When Y on Al's site next to interstitial N in wurtzite AlN in P63mc (charge +1, spin 1, about C1 symmetry, nucleus: N with 4 Al at 1.85 to 1.91 Å, 3.61 Å from the atom with the most spin) is calculated with hybrid DFT (HSE06), the smallest-magnitude principal value of the ¹⁴N hyperfine tensor is 2.02 MHz, the intermediate-magnitude principal value of the ¹⁴N hyperfine tensor is 2.23 MHz, the largest-magnitude principal component of the nitrogen-14 hyperfine interaction is 4.77 MHz and the core-polarization contribution to the ¹⁴N isotropic hyperfine coupling constant is -0.82 MHz.